| Compound | Symmetry | Method | Computed energy gap [eV] |
|---|---|---|---|
| GeTeF₆ | R-3 | hybrid DFT (HSE06) | 2.26 |